First-principles data

[r2SCAN meta-GGA] Cu₂HfNi₃ (R3m), (011̄5) surface plane, NM calculation: surface formation energy = 2.27 J/m^2
[r2SCAN meta-GGA] Ca₂PtSi₃ (Fmmm), (010) surface plane: surface formation energy = 1.18 J/m^2
[r2SCAN meta-GGA] AlMg₁₅Se₈Te₈ (Cm), (111) surface plane: surface formation energy = 0.40 J/m^2
[r2SCAN meta-GGA] TaW7 (Im-3m), (321) surface: surface formation energy = 3.82 J/m^2